rev-vdW-DF2 run on WMoO6 [P21/m], +2.25% biaxial strain in the (001) plane, other dimensions held finished: m_h* (harmonic average over directions) = 1.826 m0, energy difference ΔE with respect to the unstrained lattice = 11.32 meV per atom, direction-averaged in-plane stress σ_ip (positive for tension) = 6.271 GPa
DFT-PBEsol run on trigonal Zn3S2Te [P3m1] (remark: doubtful: the gap is so narrow that the bands may be inverted) finished: m_h* (harmonic average over directions) = 0.213 m0